First-principles data

We ran MGGAC on TaMnIr2 in Pmmm, #47 (remark: not the ground state) and found that its D(E) averaged from about 0.4 eV below to about 0.4 eV above E_F is 0.644 states/eV per atom and its largest local spin magnetic moment μ_spin is 3.286 μB.

When ordered Hf0.5Ti0.5MoO4 in P2/m, #10 is calculated with WC, the D(E) averaged from about 0.4 eV below to about 0.4 eV above E_F is 0.431 states/eV per atom, the spin polarisation near the Fermi level is 79.67 % and the largest local spin magnetic moment μ_spin is 1.516 μB.